1. Co3Sb4O6F6 [I-43m]: PBE+U formation energy -2.03 eV/atom
2. In2PAs [P-4m2], +1% isotropic strain within the (100) plane: LDA lowest optical phonon at the zone centre (negative if imaginary) 60.58 cm⁻¹
3. RbO3Br [R3m]: PBEsol hole mass (harmonic mean over directions) 1.881 m_e
4. IrPdGe2 [P21]: PET-OMat-S (machine-learned potential) bulk modulus 150 GPa
5. Al4CuRu [P2_1/m], +3% strain along [001], no Poisson relaxation: PBE density of states within about 0.4 eV of the Fermi level 0.415 states/eV per atom
6. Co9NbTa2 [R3m]: MACE-MPA-0 (machine-learned potential) volume 12.2 Å³/atom
7. VCaPbO4 [I4mm]: PBE magnetic moment 0.12 μB/atom
8. sphalerite (ZnS), +2.4% biaxial strain parallel to (001), zero out-of-plane strain: r²SCAN hole mass (harmonic mean over directions) 0.388 m_e [experiment: unstrained ZnS (zincblende, F-43m): hole mass 0.59 m_e (300 K)]
9. Sb2Te3 [Pnma], +1% isotropic strain within the (100) plane: PBE+D3(BJ) longest distance from Te to its first shell of neighbours 3.307 Å, strain normal to the (100) plane -1.087 %
10. BN [F-43m], +3% strain along [111], no Poisson relaxation: GFN1-xTB (tight binding) lowest optical phonon at the zone centre (negative if imaginary) 924.4 cm⁻¹
11. Si3GeSn2 [P3m1]: PBE formation energy 0.18 eV/atom
12. Ta5HfC6 [C2/m]: PBEsol density of states within about 0.4 eV of the Fermi level 0.301 states/eV per atom